{"compound": "PtLaP", "space_group": "P63/mmc, No. 194", "method": "DFT (r2SCAN)", "cell volume per atom [Å3/atom]": 21.2}
{"compound": "LiI·H2O", "space_group": "Cmcm, No. 63", "method": "DFT (r2SCAN)", "cell volume per atom [Å3/atom]": 15.5}
{"compound": "ZnLi2F4", "space_group": "P4122, No. 91", "method": "DFT (r2SCAN)", "cell volume per atom [Å3/atom]": 10.2}
{"compound": "Yb2Th3", "space_group": "P-3m1", "method": "r²SCAN+rVV10", "cell volume per atom [Å3/atom]": 31.7}